## MnCoPtNi [Pmmm, No. 47]
r2SCAN meta-GGA results
remark: without LO-TO splitting
top zone-centre optical mode: 269 1/cm